{"compound": "Mo6RuNi", "space_group": "Pm-3", "system": "under uniaxial strain of -3% in the [001] direction", "method": "PET-OMat-S (machine-learned potential)", "strain energy [meV atom⁻¹]": 15.04, "longitudinal stress in uniaxial tension (+) or compression (−) [GPa]": -11.91}
{"compound": "Cd3F2Br2Cl2", "space_group": "Fmmm", "system": "under uniaxial strain of -0.5% in the [001] direction", "method": "LDA", "strain energy [meV atom⁻¹]": 0.126, "longitudinal stress in uniaxial tension (+) or compression (−) [GPa]": -0.316}
{"compound": "TiSiO4", "space_group": "P2", "system": "+3% uniaxial strain along [001]", "method": "SevenNet-l3i5 (machine-learned potential)", "strain energy [meV atom⁻¹]": 3.321, "longitudinal stress in uniaxial tension (+) or compression (−) [GPa]": 2.184}
{"compound": "CaPbF4", "space_group": "R-3m", "system": "biaxially strained by +2% in the (0001) plane", "method": "PBEsol", "strain energy [meV atom⁻¹]": 3.207, "mean in-plane stress σ∥ (positive = tensile) [GPa]": 2.011}
{"compound": "wurtzite AlAs", "space_group": "P63mc", "system": "-1.5% biaxial strain in the (0001) plane", "method": "SevenNet-0 (machine-learned potential)", "strain energy [meV atom⁻¹]": 4.775, "mean in-plane stress σ∥ (positive = tensile) [GPa]": -2.191}
{"compound": "ordered Hg0.5Zn0.5S", "space_group": "P3m1", "system": "under uniaxial strain of +3% in the [11-20] direction", "method": "PBEsol", "strain energy [meV atom⁻¹]": 3.404, "longitudinal stress in uniaxial tension (+) or compression (−) [GPa]": 1.676}
{"compound": "Nb2O5", "space_group": "Pmmn", "system": "under uniaxial strain of +1% in the [001] direction", "method": "PBEsol", "strain energy [meV atom⁻¹]": 0.920, "longitudinal stress in uniaxial tension (+) or compression (−) [GPa]": 2.012}
{"compound": "BaSrZr2O6", "space_group": "P4/mmm", "system": "+3% biaxial (001) strain at constant perpendicular cell length", "method": "rigid-ion Morse (force field)", "strain energy [meV atom⁻¹]": 33.60, "mean in-plane stress σ∥ (positive = tensile) [GPa]": 11.22}
{"compound": "YScB2O6", "space_group": "R-3", "system": "biaxially strained by +3% in the (0001) plane", "method": "PET-OMat-S (machine-learned potential)", "strain energy [meV atom⁻¹]": 17.17, "mean in-plane stress σ∥ (positive = tensile) [GPa]": 8.123}
{"compound": "ordered InP0.5As0.5", "space_group": "F-43m", "system": "-2.4% biaxial (001) strain at constant perpendicular cell length", "method": "PET-OMat-S+D3(BJ) (machine-learned potential)", "strain energy [meV atom⁻¹]": 13.35, "mean in-plane stress σ∥ (positive = tensile) [GPa]": -3.455}
{"compound": "orthorhombic La2Ti2O7", "space_group": "Cmc21", "system": "+3% shear, axes [001] and [100]", "method": "SevenNet-0 (machine-learned potential)", "strain energy [meV atom⁻¹]": 3.271, "shearing stress (τ) [GPa]": 2.669}
{"compound": "TiSTe", "system": "nanosheet, +1% in-plane biaxial strain", "method": "r2SCAN", "strain energy [meV atom⁻¹]": 1.011, "mean in-plane 2D stress (positive = tensile) [N/m]": 0.792}
{"compound": "ordered Ge0.25Si0.75O2", "space_group": "Immm", "system": "under uniaxial strain of -4.5% in the [010] direction", "method": "PET-OMat-S (machine-learned potential)", "strain energy [meV atom⁻¹]": 28.40, "longitudinal stress in uniaxial tension (+) or compression (−) [GPa]": -25.32}
{"compound": "RuFeS4", "space_group": "P2/m", "system": "+1.5% biaxial strain in the (010) plane", "method": "PBEsol", "strain energy [meV atom⁻¹]": 6.582, "mean in-plane stress σ∥ (positive = tensile) [GPa]": 5.037}
{"compound": "ordered Mg0.75Zn0.25O", "space_group": "Cmmm", "system": "biaxially strained by -3% in the (001) plane", "method": "MACE-MPA-0 (machine-learned potential)", "strain energy [meV atom⁻¹]": 19.23, "mean in-plane stress σ∥ (positive = tensile) [GPa]": -10.89}
{"compound": "CoAg2Cu", "space_group": "R3m", "system": "under uniaxial strain of -3% in the [0001] direction", "method": "EAM (force field)", "strain energy [meV atom⁻¹]": 6.700, "longitudinal stress in uniaxial tension (+) or compression (−) [GPa]": -4.929}